DFT results

(110) face of rhodium with one niobium atom incorporated substitutionally in its first atomic layer by rev-vdW-DF2 => Nb height above the topmost atoms of the clean surface 0.00 Å, Nb off-centering distance 0.00 Å, nearest Nb–Rh separation 2.55 Å, Bader charge on Nb 1.22 e, largest host-lattice atomic displacement u_max 0.05 Å